r2SCAN meta-GGA predicts that a Ga atom (bonded to 3 O; to 4 O without the defect; 1.26 Å from the defect) at an O vacancy holding one H (charge -1; as H on metal; the missing O was bonded to 2 Ga and 2 Zn; nearest metals Ga at 1.3 Å, Zn at 1.8 Å, Zn at 2.0 Å, Zn at 3.1 Å and Ga at 3.6 Å) in amorphous phase of In-Ga-Zn-O with 1:3:6 cation stoichiometry (remark: not checked against measurements; a learned potential made the glass; metals trap two of the electrons, and in HSE06 such forms are almost never as stable as charge +1; includes a lasting rearrangement of the glass; without the cell's charged background, about 0.2 eV higher per unit of positive charge; with the core hole its sign may differ) has an initial-state contribution to the Ga 1s binding energy shift from the average over Ga atoms in the defect-free film of 0.11 eV and an initial-state ΔBE(Ga 1s) vs. the same atom without the defect of 0.28 eV.

r2SCAN meta-GGA predicts that a Ga atom (bonded to 5 O; 3.42 Å from the defect) at an O vacancy (charge +2; the missing O was bonded to 2 In and 1 Ga; nearest metals In at 2.2 Å, In at 2.4 Å, Ga at 2.8 Å, Ga at 3.1 Å and Ga at 3.4 Å) in a-In-Ga-O (cation ratio In:Ga = 1:1) (remark: not checked against measurements; a learned potential made the glass; includes a lasting rearrangement of the glass; without the cell's charged background, about 0.2 eV higher per unit of positive charge; with the core hole its sign may differ) has an initial-state contribution to the Ga 1s binding energy shift from the average over Ga atoms in the defect-free film of 0.25 eV and an initial-state ΔBE(Ga 1s) vs. the same atom without the defect of -0.20 eV.

r2SCAN meta-GGA gives a Ga atom (bonded to 5 O; 3.97 Å from the defect) at interstitial H (charge -1; as H on metal; nearest metals Ga at 1.7 Å, Ga at 2.0 Å, Ga at 2.2 Å, Ga at 2.7 Å and Ga at 2.9 Å) in a-Ga-Zn-O (cation ratio Ga:Zn = 5:1) (remark: not checked against measurements; a learned potential made the glass; usually not the lowest form at this charge; without the cell's charged background, about 0.2 eV higher per unit of positive charge; with the core hole its sign may differ) an initial-state contribution to the Ga 1s binding energy shift from the average over Ga atoms in the defect-free film of -0.65 eV and an initial-state ΔBE(Ga 1s) vs. the same atom without the defect of -0.26 eV.

r2SCAN meta-GGA gives a Ga atom (bonded to 4 O; 3.28 Å from the defect) at an O vacancy holding two H (charge +2; as one H on metal and a hydroxyl; the missing O was bonded to 3 In; nearest metals In at 1.8 Å, In at 2.3 Å, In at 2.3 Å, In at 3.2 Å and In at 3.6 Å) in amorphous phase of In-Ga-Zn-O with 10:1:1 cation stoichiometry (remark: not checked against measurements; a learned potential made the glass; without the cell's charged background, about 0.2 eV higher per unit of positive charge; with the core hole its sign may differ) an initial-state contribution to the Ga 1s binding energy shift from the average over Ga atoms in the defect-free film of 0.42 eV and an initial-state ΔBE(Ga 1s) vs. the same atom without the defect of 0.11 eV.

r2SCAN meta-GGA predicts that a Ga atom (bonded to 6 O; 3.63 Å from the defect) at an O vacancy holding one H (charge +1; as H on metal; the missing O was bonded to 1 In and 3 Ga; nearest metals Ga at 2.0 Å, In at 2.3 Å, Ga at 2.4 Å, Ga at 2.9 Å and In at 3.6 Å) in a-In-Ga-O (cation ratio In:Ga = 1:5) (remark: not checked against measurements; a learned potential made the glass; without the cell's charged background, about 0.2 eV higher per unit of positive charge; with the core hole its sign may differ) has an initial-state contribution to the Ga 1s binding energy shift from the average over Ga atoms in the defect-free film of -0.47 eV and an initial-state ΔBE(Ga 1s) vs. the same atom without the defect of -0.07 eV.

r2SCAN meta-GGA gives a Ga atom (bonded to 4 O; 2.45 Å from the defect) at interstitial H (charge -1; as H on metal; nearest metals Ga at 1.6 Å, Ga at 2.5 Å, Zn at 2.8 Å, Zn at 2.9 Å and Zn at 3.4 Å) in amorphous In-Ga-Zn oxide (In:Ga:Zn = 1:3:2) (remark: not checked against measurements; a learned potential made the glass; usually not the lowest form at this charge; includes a lasting rearrangement of the glass; without the cell's charged background, about 0.2 eV higher per unit of positive charge; with the core hole its sign may differ) an initial-state contribution to the Ga 1s binding energy shift from the average over Ga atoms in the defect-free film of -0.22 eV and an initial-state ΔBE(Ga 1s) vs. the same atom without the defect of 0.09 eV.

r2SCAN meta-GGA predicts that a Ga atom (bonded to 5 O; 2.98 Å from the defect) at an O vacancy holding two H (charge 0; as two H on metals; the missing O was bonded to 3 In; nearest metals In at 2.0 Å, In at 2.2 Å, In at 2.3 Å, Ga at 3.0 Å and Zn at 3.1 Å) in amorphous In-Ga-Zn oxide (In:Ga:Zn = 4:2:3) (remark: not checked against measurements; a learned potential made the glass; with the core hole its sign may differ) has an initial-state contribution to the Ga 1s binding energy shift from the average over Ga atoms in the defect-free film of 0.00 eV and an initial-state ΔBE(Ga 1s) vs. the same atom without the defect of -0.01 eV.

r2SCAN meta-GGA predicts that a Ga atom (with a share of the trapped electrons; neighbours O at 1.86, 1.89 and 1.95 Å; nearest metal Ga at 2.58 Å; 1.44 Å from the defect) at an O vacancy holding one H (charge -1; as H on metal; the missing O was bonded to 2 Ga and 1 Zn; nearest metals Ga at 1.4 Å, Ga at 1.4 Å, Zn at 1.9 Å, Ga at 3.8 Å and In at 3.8 Å) in InGaZnO4 in a low-density amorphous state at 5.24 g/cm³ (remark: not checked against measurements; a learned potential made the glass; metals trap two of the electrons, and in HSE06 such forms are almost never as stable as charge +1; without the cell's charged background, about 0.2 eV higher per unit of positive charge; with the core hole its sign may differ) has an initial-state contribution to the Ga 1s binding energy shift from the average over Ga atoms in the defect-free film of 0.08 eV and an initial-state ΔBE(Ga 1s) vs. the same atom without the defect of -0.05 eV.

r2SCAN meta-GGA predicts that a Ga atom (bonded to 4 O; 3.99 Å from the defect) at an O vacancy holding one H (charge +1; as H on metal; the missing O was bonded to 3 In and 1 Zn; nearest metals In at 1.9 Å, In at 2.2 Å, In at 2.3 Å, Ga at 3.5 Å and Zn at 3.5 Å) in amorphous phase of In-Ga-Zn-O with 2:1:1 cation stoichiometry (remark: not checked against measurements; a learned potential made the glass; includes a lasting rearrangement of the glass; without the cell's charged background, about 0.2 eV higher per unit of positive charge; with the core hole its sign may differ) has an initial-state contribution to the Ga 1s binding energy shift from the average over Ga atoms in the defect-free film of -0.13 eV and an initial-state ΔBE(Ga 1s) vs. the same atom without the defect of -0.18 eV.

r2SCAN meta-GGA predicts that a Ga atom (bonded to 4 O; 2.88 Å from the defect) at an O vacancy holding one H (charge +1; as H on metal; the missing O was bonded to 1 In and 2 Ga; nearest metals Ga at 1.9 Å, In at 2.5 Å, Ga at 2.9 Å, Ga at 2.9 Å and Ga at 3.3 Å) in amorphous phase of In-Ga-Zn-O with 1:4:1 cation stoichiometry (remark: not checked against measurements; a learned potential made the glass; without the cell's charged background, about 0.2 eV higher per unit of positive charge; with the core hole its sign may differ) has an initial-state contribution to the Ga 1s binding energy shift from the average over Ga atoms in the defect-free film of 0.09 eV and an initial-state ΔBE(Ga 1s) vs. the same atom without the defect of 0.10 eV.

r2SCAN meta-GGA predicts that a Ga atom (neighbours O at 1.80, 1.83, 1.85 and 1.86 Å; nearest metal Zn at 2.76 Å) in a-Ga-Zn-O (cation ratio Ga:Zn = 1:5) (defect-free quenched configuration #1) (remark: not checked against measurements; a learned potential made the glass) has an initial-state contribution to the Ga 1s binding energy shift from the average over Ga atoms in the defect-free film of -0.32 eV.

r2SCAN meta-GGA predicts that a Ga atom (bonded to 5 O; 3.96 Å from the defect) at interstitial H (charge +1; as a hydroxyl; nearest metals Ga at 2.3 Å, Ga at 2.4 Å, Ga at 2.4 Å, Ga at 2.8 Å and Ga at 3.0 Å) in amorphous Ga2O3 (remark: not checked against measurements; a learned potential made the glass; without the cell's charged background, about 0.2 eV higher per unit of positive charge; with the core hole its sign may differ) has an initial-state contribution to the Ga 1s binding energy shift from the average over Ga atoms in the defect-free film of -0.02 eV and an initial-state ΔBE(Ga 1s) vs. the same atom without the defect of 0.08 eV.

r2SCAN meta-GGA predicts that a Ga atom (bonded to 4 O; 3.80 Å from the defect) at interstitial H (charge +1; as a hydroxyl; nearest metals Zn at 2.4 Å, Zn at 2.6 Å, In at 2.7 Å, In at 2.7 Å and In at 2.8 Å) in amorphous phase of In-Ga-Zn-O with 2:2:1 cation stoichiometry (remark: not checked against measurements; a learned potential made the glass; without the cell's charged background, about 0.2 eV higher per unit of positive charge; with the core hole its sign may differ) has an initial-state contribution to the Ga 1s binding energy shift from the average over Ga atoms in the defect-free film of 0.14 eV and an initial-state ΔBE(Ga 1s) vs. the same atom without the defect of -0.07 eV.

r2SCAN meta-GGA predicts that a Ga atom (bonded to 4 O; 3.86 Å from the defect) at an O vacancy (charge +2; the missing O was bonded to 1 In and 3 Zn; nearest metals Zn at 1.9 Å, Zn at 2.1 Å, In at 2.2 Å, Zn at 2.5 Å and Zn at 3.6 Å) in amorphous In-Ga-Zn oxide (In:Ga:Zn = 1:1:4) (remark: not checked against measurements; a learned potential made the glass; without the cell's charged background, about 0.2 eV higher per unit of positive charge; with the core hole its sign may differ) has an initial-state contribution to the Ga 1s binding energy shift from the average over Ga atoms in the defect-free film of 0.15 eV and an initial-state ΔBE(Ga 1s) vs. the same atom without the defect of 0.08 eV.

r2SCAN meta-GGA gives a Ga atom (bonded to 4 O and 1 H; to 4 O without the defect; 2.06 Å from the defect) at an O vacancy holding two H (charge +2; as one H on metal and a hydroxyl; the missing O was bonded to 2 In, 1 Ga and 1 Zn; nearest metals Zn at 2.0 Å, Ga at 2.1 Å, In at 2.5 Å, In at 2.9 Å and Ga at 3.2 Å) in amorphous phase of In-Ga-Zn-O with 1:2:1 cation stoichiometry (remark: not checked against measurements; a learned potential made the glass; without the cell's charged background, about 0.2 eV higher per unit of positive charge; with the core hole its sign may differ) an initial-state contribution to the Ga 1s binding energy shift from the average over Ga atoms in the defect-free film of 0.17 eV and an initial-state ΔBE(Ga 1s) vs. the same atom without the defect of 0.05 eV.

r2SCAN meta-GGA gives a Ga atom (bonded to 4 O; 2.66 Å from the defect) at an O vacancy (charge 0; the missing O was bonded to 3 Ga; nearest metals Ga at 1.5 Å, Ga at 1.7 Å, Ga at 2.7 Å, Zn at 3.1 Å and Zn at 3.2 Å) in amorphous Ga-Zn oxide (Ga:Zn = 1:1) (remark: not checked against measurements; a learned potential made the glass; with the core hole its sign may differ) an initial-state contribution to the Ga 1s binding energy shift from the average over Ga atoms in the defect-free film of 0.00 eV and an initial-state ΔBE(Ga 1s) vs. the same atom without the defect of -0.18 eV.

r2SCAN meta-GGA predicts that a Ga atom (bonded to 6 O; 3.73 Å from the defect) at an O vacancy holding one H (charge +1; as H on metal; the missing O was bonded to 1 In, 1 Ga and 2 Zn; nearest metals Zn at 1.9 Å, Zn at 1.9 Å, In at 2.3 Å, Ga at 2.9 Å and Ga at 3.6 Å) in amorphous phase of In-Ga-Zn-O with 1:1:2 cation stoichiometry (remark: not checked against measurements; a learned potential made the glass; without the cell's charged background, about 0.2 eV higher per unit of positive charge; with the core hole its sign may differ) has an initial-state contribution to the Ga 1s binding energy shift from the average over Ga atoms in the defect-free film of -0.58 eV and an initial-state ΔBE(Ga 1s) vs. the same atom without the defect of 0.17 eV.

r2SCAN meta-GGA predicts that a Ga atom (bonded to 5 O; to 4 O without the defect; 2.46 Å from the defect) at an O vacancy holding two H (charge +2; as one H on metal and a hydroxyl; the missing O was bonded to 1 In and 3 Zn; nearest metals In at 2.0 Å, Zn at 2.1 Å, Zn at 2.3 Å, Zn at 2.8 Å and Zn at 3.1 Å) in amorphous phase of In-Ga-Zn-O with 3:1:1 cation stoichiometry (remark: not checked against measurements; a learned potential made the glass; without the cell's charged background, about 0.2 eV higher per unit of positive charge; with the core hole its sign may differ) has an initial-state contribution to the Ga 1s binding energy shift from the average over Ga atoms in the defect-free film of 0.17 eV and an initial-state ΔBE(Ga 1s) vs. the same atom without the defect of 0.05 eV.

r2SCAN meta-GGA gives a Ga atom (bonded to 5 O; 3.91 Å from the defect) at an O vacancy (charge 0; the missing O was bonded to 1 In, 1 Ga and 1 Zn; nearest metals Zn at 1.7 Å, In at 1.8 Å, Ga at 2.4 Å, Zn at 2.9 Å and In at 3.2 Å) in amorphous phase of In-Ga-Zn-O with 2:1:2 cation stoichiometry (remark: not checked against measurements; a learned potential made the glass; with the core hole its sign may differ) an initial-state contribution to the Ga 1s binding energy shift from the average over Ga atoms in the defect-free film of 0.42 eV and an initial-state ΔBE(Ga 1s) vs. the same atom without the defect of 0.16 eV.

r2SCAN meta-GGA predicts that a Ga atom (bonded to 4 O; 3.78 Å from the defect) at interstitial H (charge +1; as a hydroxyl; nearest metals Zn at 2.6 Å, Ga at 2.7 Å, Zn at 2.8 Å, Zn at 2.8 Å and In at 2.9 Å) in amorphous In-Ga-Zn oxide (In:Ga:Zn = 5:1:6) (remark: not checked against measurements; a learned potential made the glass; without the cell's charged background, about 0.2 eV higher per unit of positive charge; with the core hole its sign may differ) has an initial-state contribution to the Ga 1s binding energy shift from the average over Ga atoms in the defect-free film of 0.08 eV and an initial-state ΔBE(Ga 1s) vs. the same atom without the defect of 0.14 eV.